First-principles data

β-Al0.75Ga1.25O3/β-Al1.25Ga0.75O3 on β-Al1.25Ga0.75O3(−201) was studied in a dielectric-dependent hybrid with spin–orbit coupling (remark: this method failed a lab check: barrier for holes), where its valence band step from β-Al1.25Ga0.75O3 to β-Al0.75Ga1.25O3 equals 0.161 eV.

Within r²SCAN+rVV10, NiTiO3(0001) [R-3] with a HoHg(111) [Pm-3m] overlayer (remark: this method failed a lab check: work of separation) is found to have a separation work of 3.79 J m⁻².

Within r²SCAN+rVV10 with HSE06 band edges, P213 CoSi(110) on Ia-3 Gd2O3(110) (remark: this method failed a lab check: a barrier's change between two metals on one substrate; 4f levels left out) is found to have an n-type Schottky barrier of 1.67 eV and a p-type Schottky barrier of 3.73 eV.

Within r²SCAN+rVV10, C2/m MgMoO4(010) on R-3m KNdTe2(10-14) is found to have a separation work of 0.29 J m⁻², a minimum distance across the interface d_min of 2.57 Å and a dipole-induced potential shift at the interface of -0.08 eV.

the interface between a-Al0.8B0.2O1.5 and MoS2 monolayer was studied in dielectric-dependent PBE0 (remark: a learned potential made the glass; this method failed its lab check), where its computed electronic band gap of the insulating layer equals 7.682 eV.

a Ta2B(101) [I4/mcm]/Ga2AsP(100) [P-4m2] [zincblende (110)] stack was studied in r²SCAN+rVV10 with HSE06 band edges (remark: this method failed a lab check: a barrier's change between two metals on one substrate), where its n-type Schottky barrier equals 0.85 eV and its p-type Schottky barrier equals 0.91 eV.

Within r²SCAN+rVV10 with HSE06 band edges, Pm-3m VRh3(111) on I-42d CuPN2(100) (remark: this method failed a lab check: a barrier's change between two metals on one substrate) is found to have an n-type Schottky barrier of 2.16 eV and a p-type Schottky barrier of 1.13 eV.

Within r²SCAN+rVV10 with HSE06 band edges, I-42d AgInTe2(110) on P-4m2 InGaSb2(112) [zincblende (110)], fit 2 (remark: not checked against measurements) is found to have a valence band step from InGaSb2 to AgInTe2 of -0.55 eV and a conduction band step from InGaSb2 to AgInTe2 of 0.14 eV.

a Mo5Si3(100) [I4/mcm]/SiO2(001) [I-42d] stack was studied in r²SCAN+rVV10 with HSE06 band edges (remark: this method failed a lab check: a barrier's change between two metals on one substrate), where its n-type Schottky barrier equals 3.36 eV and its p-type Schottky barrier equals 4.47 eV.

a largely disordered Tl3Mo/a-Al2O3 gate stack, with 4.5 interfacial O atoms per nm² was studied in DFT-r2SCAN (remark: a learned potential made the glass), where its vacuum work function of the electrode cleaved from the insulator equals 3.946 eV.

a WSe2(0001) [P6_3/mmc]/CuI(110) [F-43m] junction was studied in r²SCAN+rVV10 with HSE06 band edges, where its valence band step from CuI to WSe2 equals 0.48 eV and its conduction band step from CuI to WSe2 equals -0.66 eV.

YAu on H-terminated diamond(111) was studied in r²SCAN with HSE06 band edges (remark: this method failed its lab check), where its n-type Schottky barrier equals 3.96 eV and its p-type Schottky barrier equals 1.34 eV.